intermetallic MnFe3 in Pm-3m (+1.5% biaxial strain in the (001) plane) was studied in MEAM (force field), where its E(ε) − E(0) equals 1.521 meV per atom and its mean in-plane normal stress in the tension-positive convention equals 1.193 GPa.
ordered PbSe0.5Te0.5 in R-3m (+0.5% biaxial strain in the (0001) plane) was studied in PBE, where its E(ε) − E(0) equals 0.281 meV per atom and its mean in-plane normal stress in the tension-positive convention equals 0.313 GPa.
intermetallic AgAuCd2Bi2 in R3m (-0.5% biaxial strain in the (0001) plane) was studied in SevenNet-l3i5 (machine-learned potential), where its E(ε) − E(0) equals 0.130 meV per atom and its mean in-plane normal stress in the tension-positive convention equals -0.162 GPa.
Within GFN1-xTB (tight binding), wurtzite AlP in P63mc (+2% biaxial strain in the (0001) plane) is found to have an E(ε) − E(0) of 7.760 meV per atom and a mean in-plane normal stress in the tension-positive convention of 2.775 GPa.
ordered Ba0.5Sr0.5HfO3 in P4/mmm (-1% biaxial strain in the (100) plane) was studied in SevenNet-0 (machine-learned potential), where its E(ε) − E(0) equals 3.343 meV per atom and its mean in-plane normal stress in the tension-positive convention equals -3.761 GPa.
BaBiO2Br in I4mm (+1% uniaxial strain along [110]) was studied in PBEsol+D3(BJ), where its E(ε) − E(0) equals 0.742 meV per atom and its tension-positive uniaxial stress equals 1.103 GPa.
ordered HgS0.5Se0.5 in P3m1 (+3% biaxial strain in the (0001) plane, other dimensions held) was studied in Stillinger-Weber (force field), where its E(ε) − E(0) equals 19.46 meV per atom and its mean in-plane normal stress in the tension-positive convention equals 3.710 GPa.
Within PBE, the niobium vanadium arsenide Nb3V3As2 in R32 (+1.6% uniaxial strain along [11-20], other dimensions held) is found to have an E(ε) − E(0) of 3.296 meV per atom and a tension-positive uniaxial stress of 4.475 GPa.
the zirconium titanium molybdenum nitride Zr2TiMoN4 in I-4m2 (-2% biaxial strain in the (001) plane) was studied in PET-OMAD-S (machine-learned potential), where its E(ε) − E(0) equals 18.97 meV per atom and its mean in-plane normal stress in the tension-positive convention equals -14.79 GPa.
the manganese copper cobalt germanide Mn2CuCoGe2 in P-6m2 (+1.6% uniaxial strain along [1-100]) was studied in MACE-MPA-0 (machine-learned potential), where its E(ε) − E(0) equals 1.747 meV per atom and its tension-positive uniaxial stress equals 2.598 GPa.
Within rigid-ion Morse (force field), Ba2TiSnO6 in P4/mmm (+1.2% uniaxial strain along [001]) is found to have an E(ε) − E(0) of 1.053 meV per atom and a tension-positive uniaxial stress of 2.061 GPa.
Within LDA, the strontium calcium titanium oxide Sr2CaTi3O9 in Cmmm (+1% uniaxial strain along [010]) is found to have an E(ε) − E(0) of 0.938 meV per atom and a tension-positive uniaxial stress of 2.894 GPa.
ordered Ba0.75Sr0.25O in Pm-3m (+3% uniaxial strain along [001]) was studied in MACE-MPA-0 (machine-learned potential), where its E(ε) − E(0) equals 5.265 meV per atom and its tension-positive uniaxial stress equals 2.540 GPa.
intermetallic Co3Pd2Ni3 in Pm (+2% biaxial strain in the (001) plane) was studied in MACE-MPA-0 (machine-learned potential), where its E(ε) − E(0) equals 10.20 meV per atom and its mean in-plane normal stress in the tension-positive convention equals 6.276 GPa.
Within PET-OMAD-S (machine-learned potential), an ultrathin sheet of ordered W0.5Mo0.5S2 (+0.75% uniaxial strain in its plane, at right angles to a shortest lattice vector) is found to have an E(ε) − E(0) of 0.612 meV per atom and a uniaxial stress as force per unit width (positive for tension) of 0.921 N/m.
intermetallic CoFe3 in P4/mmm (-0.75% biaxial strain in the (001) plane) was studied in MACE-MPA-0 (machine-learned potential), where its E(ε) − E(0) equals 1.263 meV per atom and its mean in-plane normal stress in the tension-positive convention equals -2.271 GPa.